First-principles data

interstitial H atom close to the interface of HfO<sub>2</sub>/SiO<sub>2</sub> with Si<sub>0.5</sub>Ge<sub>0.5</sub>(001) pseudomorphically strained to Si, 0.6 Å into the amorphous SiO2 from interface 1, the upper (001) face of Si0.5Ge0.5 against SiO2, bonded to 1 Ge + 1 Si at charge +1, bonded to 1 Si at charge -1 / HSE (remark: one site in one model; its rebonding leaves an atom further out short of a bond; this method missed its lab check) / isotropic HFCC (73Ge) of the atom with the largest spin population, charge state 0: -142.1 MHz
Ge_Ga substituent at a Ga dangling-bond site with three N back-bonds near the SiO<sub>2</sub>/polar-Al<sub>0.25</sub>Ga<sub>0.75</sub>N interfaces, site in Al<sub>0.25</sub>Ga<sub>0.75</sub>N, distance to interface 1 = 0.5 Å, Al<sub>0.25</sub>Ga<sub>0.75</sub>N(0001) metal face next to SiO<sub>2</sub> / HSE (remark: one site in one model; this method missed its lab check) / isotropic HFCC (73Ge) of the atom with the largest spin population, charge state +1: -647.3 MHz